First-principles data

Task: estimate the DFT (PBEsol) result for Mg2Th [Fd-3m].
Answer: lattice constant a 8.460 Å
Measurements on Mg2Th (Fd-3m) find a = 8.57 Å (C15, form stable at and above 800 C).

Task: estimate the DFT (r2SCAN) result for the (11-20) surface of KPrS2 [R-3m] (4.1 Å film).
Answer: electron affinity 3.32 eV

Task: estimate the PBEsol+U result for a B-on-Si substitution (B_Si) (site 1 of 2) in CuInO₆Si₂ [R3] (1-in-8 replacement).
Answer: net spin moment of the cell 1 μB and largest spin moment on one atom 0.266 μB

Q: What does r²SCAN+rVV10 give for Co substituting for Nb in NbO [Pm-3m] (1 in 12)?
A: The density of states within about 0.4 eV of the Fermi level is 0.365 states/eV per atom, the spin polarisation near the Fermi level is 6.07 %, the net spin moment of the cell is 2.002 μB and the largest spin moment on one atom is 1.891 μB.